Computed values

r2SCAN+D3(BJ) run on strontium magnesium indium germanide (Sr₂Mg₄InGe₃) [P-4m2], neutral Ge on the Mg site (GeMg) (site 2 of 3), vs. pure elements, 30 atoms/cell finished: formation energy = 1.26 eV
vdW-DF3-opt1 run on LaScC [Pmmn], (010) surface, 4.6 Å film (remark: doubtful: it includes the strain energy of another functional's geometry) finished: E_surf = 1.05 J/m^2
r2SCAN run on ordered Tl₂In₁.₅Ga₀.₅C₃ [Pm] finished: mean atomic volume = 17.8 Å^3/atom
PBEsol run on intermetallic W₄IrCuAl₁₀ [P4/mmm] finished: density of states within about 0.4 eV of the Fermi energy = 0.384 states/eV per atom